DFT results

Nb4TaC4N (C2/m, #12) was studied in r²SCAN, where its logarithmic mean energy of the phonons that couple in r2SCAN equals 20.9 meV, its London penetration depth without defects equals 46 nm, its coherence length without defects in r2SCAN equals 22 nm, its spread of the superconducting gap over the Fermi surface in r2SCAN equals 26 % and its product of λ and the phonons' mean square energy in r2SCAN equals 1248 meV².
Within r²SCAN, TbAl (Pm-3m) is found to have a logarithmic mean energy of the phonons that couple in r2SCAN of 10.9 meV and a product of λ and the phonons' mean square energy in r2SCAN of 73 meV².
BeHfTe (Cmcm) was studied in r²SCAN, where its logarithmic mean energy of the phonons that couple in r2SCAN equals 16.7 meV and its product of λ and the phonons' mean square energy in r2SCAN equals 220 meV².
Nb6C5H (C2/m, #12) was studied in r²SCAN, where its logarithmic mean energy of the phonons that couple in r2SCAN equals 31.9 meV, its London penetration depth without defects in r2SCAN equals 63 nm, its coherence length without defects in r2SCAN equals 36 nm, its spread of the superconducting gap over the Fermi surface in r2SCAN equals 38 %, its product of λ and the phonons' mean square energy in r2SCAN equals 1469 meV² and its depairing current density without defects equals 72 MA/cm².
Within r²SCAN, Zr8ON7 (Fm-3m, #225) is found to have a logarithmic mean energy of the phonons that couple in r2SCAN of 28.6 meV, a London penetration depth without defects in r2SCAN of 48 nm, a coherence length without defects in r2SCAN of 40 nm, a spread of the superconducting gap over the Fermi surface in r2SCAN of 43 % and a product of λ and the phonons' mean square energy in r2SCAN of 1084 meV².
Within r²SCAN, Bi2La (Cmce, #64) is found to have a logarithmic mean energy of the phonons that couple in r2SCAN of 7.1 meV and a product of λ and the phonons' mean square energy in r2SCAN of 26 meV².
Within r²SCAN, Zr2Nb2C3O (R-3m) is found to have a logarithmic mean energy of the phonons that couple in r2SCAN of 24.5 meV, a London penetration depth without defects in r2SCAN of 53 nm, a coherence length without defects in r2SCAN of 47 nm, a spread of the superconducting gap over the Fermi surface in r2SCAN of 33 % and a product of λ and the phonons' mean square energy in r2SCAN of 964 meV².
Within r²SCAN, ZrAsTe (P4/nmm, #129) is found to have a logarithmic mean energy of the phonons that couple in r2SCAN of 16.7 meV and a product of λ and the phonons' mean square energy in r2SCAN of 102 meV².